Calculations on Zr on Si's site in 4H-SiC [P63mc] (4H polytype, quasi-cubic (k) Si site, neutral, 1e20 defects/cm³, averaged over directions) with HSE06 (partly with r²SCAN force constants) + T-matrix and Boltzmann transport (remark: the same calculation in r2SCAN missed its lab check; from a small supercell, whose images affect the defect strongly) yield a lattice thermal conductivity at 300 K (with only the defect's mass change) of 208 W/(m K) and a lattice thermal conductivity at 300 K (with only the defect's force-constant change) of 239 W/(m K).